Simulation summary

HSE06 on r2SCAN geometries predicts that a Zn atom (neighbours O at 1.89, 1.99 and 2.00 Å; H at 1.63 Å; nearest metal Zn at 2.77 Å; 1.63 Å from the defect) at interstitial H (charge -1; as H on metal; nearest metals Zn at 1.6 Å, Zn at 1.7 Å, Zn at 2.5 Å, Zn at 2.9 Å and Zn at 3.1 Å) in a-InGaZnO<sub>4</sub> (low density, 5.53 g/cc) (remark: such values missed their lab check; a learned potential made the glass; usually not the lowest form at this charge; includes a lasting rearrangement of the glass) has a zinc-67 quadrupolar coupling C_Q of -14.9 MHz and a η<sub>Q</sub> of 0.65.